clean copper (100) surface, reaction MoCl5 → MoCl4* + Cl* at a full inhibitor layer of (dimethylamino)trimethylsilane (bound by SiMe3(NMe2) → SiC5H14N* + ½ H2; 2.0 per nm²), A = 1.01 nm² per cell; r²SCAN+rVV10 (remark: an unconfirmed saddle); Mo–Cl distance of the forming or breaking bond in the activated complex: 2.94 Å; Cl–Cu distance of the forming or breaking bond in the activated complex: 2.29 Å
clean rhodium (111) surface, reaction MoCl5 → MoCl4* + Cl* at a full inhibitor layer of (dimethylamino)trimethylsilane (bound by SiMe3(NMe2) → SiC5H14N* + ½ H2; 2.0 per nm²), less one molecule per cell,, A = 0.99 nm² per cell; r²SCAN+rVV10 (remark: r2SCAN+rVV10's magnetism here may be an artefact); Mo–Cl distance of the forming or breaking bond in the activated complex: 2.96 Å; Mo–Rh distance of the forming or breaking bond in the activated complex: 2.82 Å; Cl–Rh distance of the forming or breaking bond in the activated complex: 2.43 Å